Computed values

| compound | symmetry | case | theory | result |
|---|---|---|---|---|
| InAl2AsSb2 | Cm | - | r2SCAN | formation energy -0.33 eV per atom |
| scandium aluminum gallium arsenide Sc$_2$AlGa$_3$As$_6$ | P31m | - | PET-MAD-S 1.6 (machine-learned potential) | shear modulus (Hill average) 19.21 GPa; Young's modulus (Hill average) 52.28 GPa; highest zone-centre vibration of the computed cell 343.7 cm⁻¹; energy of mixing from AlGaAs2 and ScGaAs2 in the P3m1 structure 12.75 meV/atom |
| magnesium manganese germanide MgMnGe | P4/nmm | (1 0 0)-oriented surface, 9.7 Å thick film | PBE | mean distance to the nearest neighbour 2.566 Å; distance between the film's outermost nuclei 8.072 Å; shortest distance between two atoms 2.430 Å |
| cobalt nickel silicide CoNiSi$_2$ | P2$_1$ | (0 0 1)-oriented surface, 13.3 Å thick film | LDA | density of states within about 0.2 eV of the Fermi level 0.478 states/eV per atom |